Computed values

Calculations on Nb6Cr5Ni (Immm, #71) (-3.6% uniaxial strain along [001], other dimensions held) with r²SCAN+SOC yield a density of states within about 0.4 eV of the Fermi level of 0.870 states/eV per atom.
Calculations on MnCo2Pt9 (P4/mmm, #123) with HSE yield a density of states within about 0.4 eV of the Fermi level of 0.541 states/eV per atom, a spin polarisation near the Fermi level of -3.35 % and a largest spin moment on one atom of 4.339 μB.
Calculations on Ta2Pt9Ni (P4/mmm) with LDA yield a density of states within about 0.4 eV of the Fermi level of 0.796 states/eV per atom, a spin polarisation near the Fermi level of -14.15 % and a largest spin moment on one atom of 0.310 μB.
Calculations on Cr3Ir13 (Amm2, #38) with TM yield a density of states within about 0.4 eV of the Fermi level of 0.913 states/eV per atom, a spin polarisation near the Fermi level of 10.07 % and a largest spin moment on one atom of 1.860 μB.
Calculations on ordered BaMg2Zn0.5Cd0.5Ni (P4mm, #99) with GGA-PBEsol (remark: doubtful) yield a density of states within about 0.4 eV of the Fermi level of 0.643 states/eV per atom.
With GGA-PBEsol, we obtain for Hf4Fe3Pt (Pmmm, #47) (spins alternating (100) planes) a density of states within about 0.4 eV of the Fermi level of 0.759 states/eV per atom, a largest spin moment on one atom of 0.809 μB and an energy relative to the ferromagnetic start of 11.71 meV per Fe atom.
With HSE06+D3(BJ), we obtain for InBi4Se7 (P-3m1, #164) (+2% biaxial strain in the (0001) plane, other dimensions held) (remark: doubtful: the average over energy may be far from the value at the Fermi level itself, and can even change the other way) a density of states within about 0.4 eV of the Fermi level of 0.232 states/eV per atom.
Calculations on Hf2Zr2Se7Te (Cm) (at 6 GPa) with HSE06+D3(BJ) yield a density of states within about 0.4 eV of the Fermi level of 0.115 states/eV per atom.